1. HfPtSe8Zr2 [P2/m]: HSE06+D3(BJ) calculated maximum gap around the Fermi energy 1.034 eV, calculated energy gap between occupied and unoccupied states 1.034 eV